Simulation summary

- gaseous NbCl4(SMe), name: tetrachloro(methanethiolato)niobium: ωB97X-D3(BJ) zero-point vibrational energy (ZPVE) 1.242 eV
- substitutional Cl on the O site in amorphous In-Ga-O (In:Ga = 3:1), Fermi level at the conduction band minimum, against ½Cl2 and ½O2: HSE (remark: a learned potential made the glass; not checked against measurements; some sites trap no further electrons) σ of the defect formation energy E^f over all sampled sites for q = +1 0.37 eV
- GaP, interstitial H atom, charge 0, spin 1/2, about C3v symmetry, nucleus: P with 4 Ga at 2.36 to 2.37 Å, 2.37 Å from the atom with the most spin, mean of 3 alike: HSE (remark: this charge is never the stable one; the isotropic part lacks core polarization) isotropic ³¹P hyperfine coupling constant 75.5 MHz, ³¹P anisotropic hyperfine coupling constant b (A∥ = a + 2b) 11.4 MHz
- clean RuAl(110) slab, C atom (bonded to 3 H and C; one of 2 alike) of intact adsorbed tricarbonyl(2,3-dimethylbutadiene)ruthenium, coverage 1.00 per nm²: r2SCAN ΔSCF on r2SCAN+rVV10 geometries (remark: not checked against measurements; at best metastable, as a reacted form is lower) initial-state part of the C 1s shift (relative to C bonded to 3 H and C in gaseous Ru(dmbd)(CO)3, after adding the adsorbate-free surface's work function) 0.07 eV
- monoclinic HfO2 [P21/c], Te on O's site, on the O site with 4 Hf neighbours at a mean 2.20 Å, net spin 1 μB at charge +3 and 0 μB at charge +2, in a metastable form at charge +2: r2SCAN + one-dimensional multiphonon theory with HSE06 coupling (remark: it has rearranged away from the named sites; one charge is never the lowest (negative U); the host also self-traps holes; the repulsion is overstated; such values missed their lab check badly, and real capture can be far faster) direct MPE hole capture cross section at room temperature (initial charge +2) 2.6e-22 cm²
- gaseous HfMeCl3, name: trichloro(methyl)hafnium: ωB97M-V//ωB97X-D3(BJ) E(cation, optimized) − E(cation, neutral geometry) -0.92 eV, negative-ion energy change on relaxing from the neutral's geometry -0.63 eV
- gas-phase electron-impact dissociative ionization Ru(CO)$_{4}$(N$_{2}$) + e⁻ → CO⁺ + Ru(CO)$_{3}$(N$_{2}$) + 2e⁻: B2GP-PLYP-D3(BJ)//ωB97X-D3(BJ) (remark: not checked against measurements) thermochemical onset at 0 K 15.24 eV
- methylated a-SiO$_{2}$ representing SiOCH, with surface densities of 2.8 nm⁻² for Si-CH$_{3}$ and 1.4 nm⁻² for OH, reaction BuSH → SBu* + H* (by S-H scission, opening one of the surface's Si-O bonds; BuSH = butanethiol), 1.45 nm² cell: HSE06-D3(BJ)//r2SCAN+rVV10 (remark: not checked against measurements; one patch of a glass that a learned potential made; the slab may have a lower form) ΔE$_{rxn}$ (separated reactants → adsorbed products) -0.54 eV
- Al-for-Ti substitution in a monoclinic HfO$_{2}$(010) stack with TiN(001) electrodes on both sides and 7.5 extra O per nm², in the electrode's outer plane at interface 1, at a site bonded to 5 N + 1 O, 9.4×10¹³ per cm²: HSE (remark: one site in one model; only its sign was checked against measurements) change in the barrier to electrons at the gate electrode (positive when the effective work function goes up) 0.07 eV
- fluorinated β-Ga$_{2}$O$_{3}$ (010) surface with an F coverage of 11.6 nm⁻², reaction Ga* + 3 F* + C2H6(g) → Ga vacancy + GaF2(C2H5)(g) + HF(g) at a top Ga atom (originally bonded to 3 F and 2 O), 1.37 nm² cell: r2SCAN+rVV10 (remark: this method missed its lab check on which materials etch; the surface is metastable, as it has a lower form) ΔE$_{rxn}$ per atom removed (overall reaction) 5.56 eV
- cyclo[CCH(O)CH$_{2}$CHCHCH]* → cyclo[CCH(O)CHCHCHCH]* + H* on Ru(10$\bar{1}$1): harmonic transition-state theory on RPBE//rev-vdW-DF2 lg(k$_{fwd}$/s⁻¹) at 200 °C 8.9, lg(k$_{fwd}$/s⁻¹) at 300 °C 9.6, lg(k$_{fwd}$/s⁻¹) at 400 °C 10.1, log10(k$_{rev}$/s⁻¹) at 300 °C, per site at unit coverages 5.4
- RuSi [Pm$\bar{3}$m], substitutional Pt impurity at the Ru site: RPBE (remark: not checked against measurements) E$_{f}$ − E$_{f}$,min for Pt sites, Ru-rich limit bounded by zero native defect formation energy 0.00 eV, E$_{f}$ − E$_{f}$,min for Pt sites, Si-rich limit bounded by zero native defect formation energy 0.00 eV, formation energy relative to the most stable Pt site, at the midpoint of the chemical potential range 0.00 eV